crystal  case  functional  remark  bond distance R(O–Ir) [Å]  O(surface)-W(adsorbate) bond distance [Å]
Ir(111)-(2×2)-O (θ = 1/4, fcc sites)  surface O atom (bonded to Ir, and to W of the adsorbate; 0.8 Å above the adsorbate-free surface's top heavy atom) beside intact adsorbed WOCl4, coverage 0.98 per nm²  r²SCAN+rVV10  partly dissociated, with a bond stretched by over 18%; at best metastable, as a reacted form is lower; a bond of the surface opens  1.98  1.80